According to rVV10, Pb2SSe in Pmm2 (at 1.5 GPa) has an enthalpy relative to the P4/nmm structure of 3.57 meV/atom. According to LAK, WS$_{3}$ (tungsten trisulfide) in #140 (at 3 gigapascals) (remark: doubtful: it includes the strain energy of another functional's geometry) has an enthalpy relative to the P4/nmm structure of -233.3 meV/atom.